| compound | space group | case | theory | remark | result |
|---|---|---|---|---|---|
| (11-20)-oriented SnGe2SeTe2 surface | P3m1, No. 156 | 8.4 Å slab | HSE06@PBE | - | ionization potential 5.1 eV |
| (001)-oriented orthorhombic CrYO3 surface | - | 5.2 Å slab | LDA | not the ground state | largest spin moment on one atom 2.877 μB |
| (0001)-oriented t-Te surface | - | 8.0 Å slab | CHGNet 0.3.0+D3(BJ) (machine-learned potential) | - | surface energy 0.2 J/m² |
| Mo2SSe3 | P21/m, No. 11 | freestanding sheet, 2-layer slab | GLLB-SC | doubtful | mean electron mass 1.10 electron masses |
| NbYO4 | P21, No. 4 | Hf at the Y position (Hf(Y)), substituted fraction x = 1/4 | MACE-MPA-0 (machine-learned potential) | - | substitution energy -0.1 eV |
| Pb4TeS3 | Pm-3m, No. 221 | - | r2SCAN | - | calculated band gap 0.4 eV |
| WSSe | P3m1, No. 156 | Sb at the Se position (Sb(Se)) (site 2 of 4), substituted fraction x = 1/12 | optB88-vdW | doubtful: the moment doesn't fit the electron count, so bands are partly filled on this k-mesh | net spin moment of the cell 0.727 μB; largest spin moment on one atom 0.092 μB |
| (010)-oriented Mg3Pb2SnSe6 surface | C2/m, No. 12 | 12.4 Å slab | PBEsol | doubtful: it includes the strain energy of another functional's geometry | surface energy 0.5 J/m² |